At the GLLB-SC level, ZrSiO4 in I4_1/amd, No. 141 shows a calculated ΔEg (smallest vertical gap minus band gap, GLLB-SC) of 0.29 eV.
According to DFT-HSE06, AgInGe2O6 in C2/c, No. 15 has a calculated energy band gap of 2.9 eV.
According to DFT-r2SCAN, SmOI in P4/nmm, No. 129 has a shear modulus of 18 GPa and a modulus of elasticity of 45 GPa.
At the DFT-r2SCAN level, SiO2 in I4/m, No. 87 shows a formation energy of -3.0 eV atom⁻¹. In experiments on SiO2 (phase not stated), the formation enthalpy is -910.9 kJ/mol (298.15 K, solid).